When the reaction O-H* + Hf(NO3)4 → O-Hf(NO3)3* + HNO3 at a full inhibitor layer of bis(dimethylamino)dimethylsilane (bound by SiMe2(NMe2)2 + H* → SiC4H12N* + C2H7N; 1.7 per nm²), less one molecule per cell, on a-HfO$_{2}$ with a surface OH coverage of 6.7 per nm² (A = 1.19 nm², P = 10 Pa) is calculated with transition-state theory on r2SCAN+rVV10 (remark: not checked against measurements; from a constrained structure, not a true saddle; one patch of a glass that a learned potential made; with estimated vibrations), the log10 of the reaction probability per collision (250 °C) is 0.0.
When the reaction O-H* + CoCp(CO)2 → O-Co(CO)2* + CpH (CoCp(CO)2 = dicarbonyl(cyclopentadienyl)cobalt) at a full inhibitor layer of acetic acid (bound by AcOH + OH* → C2H3O2* + H2O; 0.7 per nm²) on methyl-functionalized amorphous SiO$_{2}$ (model of SiOCH) with 2.8 Si-CH$_{3}$/nm² and 1.4 OH/nm² (A = 1.45 nm², P = 10 Pa) is calculated with transition-state theory on rev-vdW-DF2//r2SCAN+rVV10 (remark: not checked against measurements; one patch of a glass that a learned potential made; the slab may have a lower form; with estimated vibrations), the log10 of the rate constant of the reaction from the adsorbed state in s⁻¹ (250 °C) is -9.8.
We ran transition-state theory on optB88-vdW//r2SCAN+rVV10 on the reaction [C2H6N]* + Ru(EtCp)(NC4H4) → EtCp* + [C2H6N]Ru(NC4H4) (Ru(EtCp)(NC4H4) = (ethylcyclopentadienyl)(pyrrolyl)ruthenium) at a full inhibitor layer of bis(dimethylamino)dimethylsilane (bound by SiMe2(NMe2)2 → SiC4H12N* + C2H6N*; 1.1 per nm²) on clean TiN(100) (A = 1.78 nm², P = 10 Pa) (remark: not checked against measurements; from a constrained structure, not a true saddle; its electronic state is in doubt; with estimated vibrations) and found that its log10 of the rate constant of the reaction from the adsorbed state in s⁻¹ (250 °C) is -22.9.
We ran transition-state theory on rev-vdW-DF2//r2SCAN+rVV10 on the reaction [C3H5O]* + Ru(tmm)(CO)3 → [C3H5O]Ru(tmm)(CO)2* + CO (Ru(tmm)(CO)3 = tricarbonyl(trimethylenemethane)ruthenium) at a full inhibitor layer of acetone (bound by acetone → C3H5O* + ½ H2; 4.4 per nm²), less one molecule per cell, on bare (0001) face of ruthenium (A = 1.57 nm², P = 10 Pa) (remark: not checked against measurements; a lower path may exist; a product has no bond to the surface, and might desorb; from a constrained structure, not a true saddle; the product can fall back, so it assumes a further step that takes 1 s; the top may be a constrained point on the way into the layer; with estimated vibrations) and found that its log10 of the net rate per site in s⁻¹, ignoring competing reactions (150 °C) is -12.2, its log10 of the net rate per site in s⁻¹, ignoring competing reactions (250 °C) is -12.4 and its log10 of the net rate per site in s⁻¹, ignoring competing reactions (350 °C) is -10.7.